First-principles data

NaSrCuF6 (space group No. 149), neutral F monovacancy, calculated in a cell of 27 atoms
functional: HSE06
computed energy separation between the highest filled and lowest empty states: 2.733 eV
net μ_spin per cell: 5 μ_B
largest atomic spin magnetic moment: 1.227 μ_B

La3CBi (space group No. 221)
functional: MACE-MPA-0 (machine-learned potential)
B_0: 53 GPa

NbMo3S4Se4 (space group No. 25)
functional: r²SCAN+D3(BJ)
unit cell dimension a: 3.279 Å
lattice parameter b: 12.54 Å
unit-cell edge length c: 5.676 Å

Nb5Te4 (space group No. 87), Nb-site Ta (12-fold site), 1 in every 15 substituted
functional: PBEsol
substitutional energy: 0.18 eV